Computed values

We ran r²SCAN on In2O3 (space group Ia-3) with 6.25% of the In atoms replaced by Tl (1.9×10²¹ cm⁻³) (uncharged dopants in a regular array, each next to 6 oxygen atoms, r2SCAN lattice as before doping, point symmetry 2 at the dopant, SOC ignored) (remark: not checked against measurements; another form is close in energy, and other methods may prefer it) and found that its number of free carriers per dopant atom in the host bands is 0.00.
When OH adsorbed on amorphous Al2O3 with 7.2 F per nm² (coverage 0.90 per nm², intact) is calculated with RPBE-D3//r2SCAN+rVV10 (remark: not checked against measurements; one small patch, and a learned potential made the glass; the surface is metastable, as it has a lower form), the E_ad (negative values indicate attraction to the surface) is -1.74 eV.
We ran r2SCAN+rVV10 on the P21/c monoclinic phase of HfO2 with Gd dopants on 6.25% of cation sites and Ta co-dopants on 6.25% (zero external stress, random alloy modelled by one Hf28Gd2Ta2O64 SQS) and found that its cell angle beta is 99.1 deg and its cell volume per cation is 34.52 Å3.
We ran r²SCAN on an O atom (bonded to 2 In and 2 Zn; 3.16 Å from the defect) at an O vacancy holding one H (charge +1; as H on metal; the missing O was bonded to 1 In, 1 Ga and 1 Zn; nearest metals Ga at 2.0 Å, In at 2.1 Å, Zn at 2.7 Å, In at 3.1 Å and Ga at 3.4 Å) in amorphous InGaZnO4 (cooled at 270 K/ps) (remark: not checked against measurements; a learned potential made the glass; without the cell's charged background, about 0.2 eV higher per unit of positive charge; with the core hole its sign may differ) and found that its O 1s BE shift (initial state only) vs. mean O BE of the defect-free film is 0.36 eV and its initial-state O 1s core-level binding energy shift relative to the same atom in the defect-free structure is 0.31 eV.
We ran PBEsol on HSE06 geometries on an oxygen–vacancy defect pair (O_C–Va_Si) in 4H-SiC (4H polytype, charge 0, spin 1, on the hexagonal site of C and the quasi-cubic site of Si, about Cs symmetry, nucleus: Si with 4 C at 1.82 to 1.90 Å, 1.82 Å from the atom with the most spin, mean of 2 alike, the higher in isotropic coupling's size of 2 such) and found that its local spin population from Voronoi analysis is 0.007 electrons.
When Ru(cyclo-CCHCHCHCH)(C2H5)(CO)2* → Ru(C2H5)(CO)2* + cyclo-CCHCHCHCH* on Ru(0001) is calculated with harmonic transition-state theory on r2SCAN+rVV10//rev-vdW-DF2 (remark: the same calculation in rev-vdW-DF2 missed its lab check on barriers; a ligand is bound by another atom than usual), the log10 of the forward rate constant in s⁻¹ at 200 °C is 0.7, the log10 of the forward rate constant in s⁻¹ at 300 °C is 2.8 and the log10 of the forward rate constant in s⁻¹ at 400 °C is 4.3.
When a freestanding (100)-oriented film of rocksalt AlN (Fm-3m, 4 cation layers thick) (clean slab) is calculated with r2SCAN+rVV10 (remark: not checked against measurements), the ⟨M–N⟩ bond length of 5-coordinated surface N atoms is 2.02 Å and the mean net Bader charge of surface N coordinated to 5 metal atoms is -2.43 e.
We ran HSE06-D3(BJ)//r2SCAN+rVV10 on the reaction O-Hf(NEt2)3* + H2O → O-Hf(NEt2)2(OH)* + HNEt2 (co-reactant's ligand exchange; following O-H* + Hf(NEt2)4 → O-Hf(NEt2)3* + HNEt2; the grafted Hf is bonded to one O and one OH of the surface) on hydroxylated α-cristobalite SiO2(101) with 4.9 single silanols per nm² (1.63 nm² surface cell) (remark: r2SCAN+rVV10 missed its lab check on barriers; a barrierless path may exist; a lower path may exist) and found that its activation energy with respect to the adsorbed reactant is 0.59 eV, its ΔE_TS with reactants at infinite separation as reference is -0.22 eV, its barrier for the back reaction of the adsorbed products is 0.60 eV and its E_a,overall incl. desorption (largest energy increase from any state to a later one) is 0.64 eV.
We ran RPBE on a Si dangling bond back-bonded to three Si atoms near the Al2O3/Si(001) interface (0.5 Å into the Si from interface 2, the lower (001) face of Si against Al2O3, total charge 0, reaction: Si• + HF → Si-F + H) (remark: one path at one site in one model; the released atom ends up bonded, not free; an end point may not be fully relaxed; the path dips below its end; the products have a lower arrangement; not checked against measurements) and found that its energy of reaction (final minus initial state) is -0.30 eV.
When the gas-phase dissociative ionization e⁻ + PPhCl2 → PCl2⁺ + Ph + 2 e⁻ is calculated with PBE0-D3(BJ)//ωB97X-D3(BJ) (remark: not checked against measurements), the thermodynamic energy threshold E_thr at 0 K is 12.00 eV.
We ran r²SCAN on a Zn atom (bonded to 5 O; 2.28 Å from the defect) at an O vacancy holding one H (charge -1; as H on metal; the missing O was bonded to 2 In, 1 Ga and 1 Zn; nearest metals In at 2.0 Å, In at 2.2 Å, Ga at 2.2 Å, Zn at 2.3 Å and Ga at 3.5 Å) in In-Ga-Zn oxide (amorphous, 1:3:2 metal atomic ratio) (remark: such values missed their lab check; a learned potential made the glass; metals trap two of the electrons, and in HSE06 such forms are almost never as stable as charge +1; the sign means little, as η is near 1) and found that its ⁶⁷Zn NMR quadrupolar coupling parameter C_Q is -8.3 MHz and its asymmetry η_Q of the quadrupole coupling tensor is 0.93.
We ran RPBE//r2SCAN+rVV10 on the reaction Hacac → C5H7O2* + H* (by C-H scission; Hacac = acetylacetone (enol)) on non-crystalline RuO2 skin on Ru(0001) carrying 3.8 OH groups per nm² (native oxide of ruthenium, modelled) (1.57 nm² supercell) (remark: r2SCAN+rVV10 missed its lab check on barriers; a structure isn't fully relaxed; its electronic state is in doubt; one patch of a glass that a learned potential made; the path was followed in a higher electronic state) and found that its energy barrier with respect to the adsorbed state is 1.00 eV and its ΔE‡ relative to the separated reactants is 1.66 eV.
We ran RPBE on Mo self-diffusion along the coincidence interface of Mo(001) with TiN(001) (8:9 coincidence cell, rotation angle 45°, TiN strained by -0.7% and -0.7%) (remark: the same calculation in r2SCAN missed its lab check; an idealized interface) and found that its activation energy Q for diffusion parallel to [010], incl. any defect formation is 1.94 eV, its activation energy Q for diffusion parallel to [-100], incl. any defect formation is 1.94 eV and its change in diffusion activation energy from bulk to boundary (direction of lowest activation energy) is -2.01 eV.
We ran PBEsol ΔSCF on r2SCAN+rVV10 geometries on a C atom (in C2H6N; bonded to 3 H and N; one of 2 alike) of the adsorbed product of the step SiMe3(NMe2) → SiMe3* + NMe2* on pristine TiN (100) facet (θ = 0.86 nm⁻²) (remark: its lab check passed, but had no case like this; the product may have lower forms; the hole is probably overscreened in this small cell) and found that its E_B(C 1s) (E_F = 0, calibrated to one experimental line) is 286.09 eV.
When an O atom (bonded to 1 Ga and 2 Zn at 1.79 to 2.00 Å) in amorphous In-Ga-Zn oxide (In:Ga:Zn = 1:3:6) (defect-free, quenched sample 2) is calculated with LAK on r2SCAN geometries (remark: such values missed their lab check; a learned potential made the glass), the ¹⁷O C_Q is 4.65 MHz.
When the reaction [C6H17N2Si]* + Ru(EtCp)2 → EtCp* + [C6H17N2Si]Ru(EtCp)* (Ru(EtCp)2 = bis(ethylcyclopentadienyl)ruthenium) at a full inhibitor layer of bis(dimethylamino)dimethylsilane (bound by SiMe2(NMe2)2 → SiC6H17N2* + ½ H2; 2.0 per nm²) on bare Mo(110) (1.54 nm² cell) is calculated with r2SCAN+rVV10 (remark: not checked against measurements; from a constrained structure, not a true saddle), the ΔE‡ relative to the separated reactants is 4.57 eV and the energy barrier with respect to the adsorbed state is 5.36 eV.
When adsorbed CH2 on β-Si3N4(0001) with surface densities of 6.0 nm⁻² NH2 and 6.0 nm⁻² NH (coverage 0.67 × 10¹⁴ cm⁻², molecular state) is calculated with HSE06-D3//r2SCAN+rVV10 (remark: not checked against measurements; at best metastable, as a reacted form is lower in r2SCAN+rVV10), the E_ad (negative values indicate attraction to the surface) is -1.80 eV.
We ran HSE on tetragonal (P42/nmc) Hf0.5Zr0.5O2 with La on 6.25% of the cation sites and Ta on 6.25% of the cation sites (stress-free, one quasi-random Hf14Zr14La2Ta2O64 cell) (remark: not checked against measurements) and found that its shortest lattice parameter of the pseudocubic cell is 5.101 Å, its intermediate pseudocubic lattice parameter is 5.119 Å and its longest cell edge in the pseudocubic setting is 5.217 Å.
We ran LC-ωPBE-D3(BJ)/SMD//B3LYP-D4 on HF2⁻ attack on a Ge(OH)3-OGe(OH)3 cluster representing GeO2 with Ge–O bond rupture in aqueous medium (3 additional explicit water molecules, 1 M etchant, associative mechanism) (remark: this method missed its lab check) and found that its G(reactant complex) − G(separated reactants) at 25 °C is 2.9 kJ/mol, its ΔG of TS1 for Ge-F bond formation at 25 °C with respect to the separate reactants is 21.5 kJ/mol, its ΔG for forming the first intermediate, an adduct, from the separate reactants at 25 °C is 15.6 kJ/mol, its relative Gibbs energy of TS2 (hydrogen transfer, 25 °C, separated reactants as zero) is 18.9 kJ/mol, its ΔG of the second intermediate vs. separated reactants (adduct, 25 °C) is 20.0 kJ/mol and its ΔG‡ for Ge-O bond cleavage via TS3 measured from the separated reactants at 25 °C is 27.3 kJ/mol.
When an adlayer of cod on Ir(211) (1.09 nm² cell, cod: 1,5-cyclooctadiene) is calculated with rev-vdW-DF2 (remark: a forced packing, past saturation), the work function Φ at 3.7 nm⁻² is 4.27 eV and the average Bader charge per adsorbate at a coverage of 3.7 nm⁻² is -0.13 e.
We ran r2SCAN+rVV10 on H on S's site in free-standing monolayer 1T-ZrS2 and found that its equilibrium charge state at midgap is 1 e.
When the band of the Si-H stretch of SiH2 bonded to two Si (the lower in wavenumber of 2 such; one mode per cell) at the reacting site before the step Cl* + H* → HCl(g) (with both atoms from the first of two neighbouring top atoms that aren't dimerised (SiH-Cl and SiH-H); each site atom also has an outer H) on Si(001)-2×1 with adsorbed H on all spectator sites (cell area 2.4 nm²) is calculated with rev-vdW-DF2 (remark: not checked against measurements), the per-cell infrared absorption intensity for light polarized normal to the surface is 2.9 km/mol.
When the reaction HfCp(NMe2)3 → C11H22HfN3* + H* (by C-H scission; HfCp(NMe2)3 = (cyclopentadienyl)tris(dimethylamido)hafnium) at a full inhibitor layer of N,N-dimethylaniline (bound by PhNMe2 → C8H10N* + ½ H2; 2.0 per nm²), less one molecule per cell, on bare W(110) (1.48 nm² cell) is calculated with optB88-vdW//r2SCAN+rVV10 (remark: not checked against measurements), the ΔE‡ relative to the separated reactants is -1.31 eV, the energy barrier with respect to the adsorbed state is 0.45 eV, the transition-state destabilization by the inhibitor (positive if raised), inhibited minus uninhibited surface at their respective best sites is 1.21 eV and the ΔE, separated reactants → adsorbed products is -2.46 eV.
When SiMe4 adsorbed on fluorinated monoclinic HfO2(-111), with 18.3 F per nm² (coverage 0.76 × 10¹⁴ cm⁻², molecular state) is calculated with r2SCAN+rVV10 (remark: the surface is metastable, as it has a lower form; a bond of the surface opens), the deformation energy of the surface is 0.12 eV, the deformation energy of the adsorbate is 0.03 eV, the ΔE_int of the deformed adsorbate and slab is -0.58 eV and the nonlocal dispersion component of E_ads is -0.33 eV.
When wurtzite Al0.75Sc0.25N doped with 8.33% Y on the cation sites ((0001) thin film under -2% biaxial strain, one quasirandom Al32Sc12Y4N48 supercell) is calculated with r2SCAN+rVV10, the mean Born effective charge of N, ⊥ c is -2.78 e and the mean Z*_zz of N (z ∥ c) is -2.89 e.
When the dissociative attachment process e + SeO2Br → O + SeOBr⁻ in the gas phase is calculated with PBE0-D3(BJ)//ωB97X-D3(BJ) (remark: not checked against measurements; a ground state's spin is unsure), the thermodynamic energy threshold E_thr at 0 K is 0.27 eV.
We ran scalar-relativistic LDA on a single gas-phase pair of neutral P and Cs atoms (lowest electronic state found, relative to the separated-atom limit) (remark: not checked against measurements) and found that its interaction energy at a separation of 0.25 Å is 8582.3 eV, its interaction energy at a separation of 0.3 Å is 5716.1 eV, its interaction energy at a separation of 0.35 Å is 3884.5 eV, its interaction energy at a separation of 0.4 Å is 2718.9 eV, its interaction energy at a separation of 0.45 Å is 1972.3 eV and its interaction energy at a separation of 0.5 Å is 1478.4 eV.
We ran ωB97X-D3(BJ) on the transition state of the gas-phase reaction Al(CH3CH(CH3)O)(CH3)2 + cyclo[NHSiH2NHSiH2] → Al(NHSiH2NHSiH2CH3)(CH3CH(CH3)O)(CH3) (singlet path; second reactant: a molecular model of a silazane ring of two Si; surface modeled: silicon nitride) and found that its forming Si–C bond length is 2.29 Å and its BO_Mayer(Si–C) of the forming bond is 0.52.
We ran HISS on a tin–vacancy defect pair (Sn_Ga–Va_Ga) in wurtzite GaN [P6_3mc] (spin magnetic moments of 2 and 1 μB in charge states 0 and -1, respectively) (remark: such values missed their lab check) and found that its relaxation energy in charge state 0, from the equilibrium geometry of charge state -1 is 0.71 eV, its Huang-Rhys parameter for charge state 0, from the relaxed geometry of charge state -1 is 16, its effective vibrational energy ħΩ of the charge 0 state along the 0/-1 configuration coordinate is 39 meV, its relaxation energy in charge state -1, from the equilibrium geometry of charge state 0 is 0.74 eV, its Huang-Rhys parameter for charge state -1, from the relaxed geometry of charge state 0 is 16 and its effective vibrational energy ħΩ of the charge -1 state along the 0/-1 configuration coordinate is 41 meV.
We ran LAK ΔSCF on r2SCAN geometries on an O atom (neighbours Ga at 1.83 Å (which has 4 O), Ga at 1.85 Å (4 O), Ga at 2.12 Å (5 O); 3.38 Å from the defect) at an O vacancy holding one H (charge -1; as H on metal; the missing O was bonded to 3 Ga; nearest metals Ga at 1.8 Å, Ga at 1.9 Å, Ga at 2.4 Å, Ga at 3.3 Å and Ga at 3.6 Å) in Ga2O3 in the amorphous phase (remark: not checked against measurements; a learned potential made the glass; metals trap two of the electrons, and in HSE06 such forms are almost never as stable as charge +1; without the cell's charged background, about 0.2 eV higher per unit of positive charge) and found that its O 1s chemical shift in binding energy, referenced to the average of all O sites in the defect-free film is 0.30 eV.
We ran harmonic transition-state theory on optB88-vdW//rev-vdW-DF2 on the reaction CH3C(C)CH3* → CH3C(C)CH2* + H* on Al/Ni-terminated NiAl(110) (remark: the same calculation in rev-vdW-DF2 missed its lab check on barriers; the surface itself rearranges) and found that its log10 of the forward rate constant in s⁻¹ at 200 °C is -0.6, its log10 of the forward rate constant in s⁻¹ at 300 °C is 1.5, its log10 of the forward rate constant in s⁻¹ at 400 °C is 2.9 and its log10 of the reverse rate coefficient in s⁻¹ per surface site at 300 °C, for unit coverages of the reacting species is 6.8.
We ran RPBE on F at the coincidence interface of Mo(110) with N-terminated WC-type TaN(0001) (one solute atom per 1.05 nm², matched at 15:14 surface cells, rotated by 0.4°, TaN strained by 1.4% and -0.7%) (remark: not checked against measurements; an idealized interface, with no sites tried inside the TaN) and found that its min E_seg vs. substitutional solute in bulk Mo (E_seg < 0: segregation favored) is -1.77 eV.